Simulation summary

| Formula | Case | Theory | Result |
|---|---|---|---|
| Si/Ti-terminated TiSi(210) with one outermost Si atom replaced by Pt | axes b < c < a | rev-vdW-DF2 | h_Pt above the clean-surface top atomic plane 0.10 angstrom; shift of Pt from its lattice site 0.10 angstrom; minimum Pt–Si interatomic distance 2.46 angstrom; minimum Pt–Ti interatomic distance 2.56 angstrom; AIM atomic charge q_Pt -1.48 e; maximum atomic displacement d_max in the host 0.08 angstrom |
| one Pt atom filling a single Si vacancy 2.6 Å beneath the Si/Ti-terminated (0001) facet of Ti5Si3 | - | rev-vdW-DF2 | h_Pt above the clean-surface top atomic plane -2.54 angstrom; shift of Pt from its lattice site 0.09 angstrom; minimum Pt–Ti interatomic distance 2.53 angstrom; minimum Pt–Si interatomic distance 2.81 angstrom; AIM atomic charge q_Pt -2.02 e; maximum atomic displacement d_max in the host 0.18 angstrom |